{"compound": "aqueous [VF3(H2O)3]⁻", "system": "octahedral, quartet", "method": "B3LYP-D4/C-PCM with 12 explicit outer waters", "mean bond length from V to F [Å]": 2.101, "mean bond length from V to water [Å]": 2.193, "number of hydrogen bonds donated to the outer waters": 6, "number of hydrogen bonds accepted from the outer waters": 9}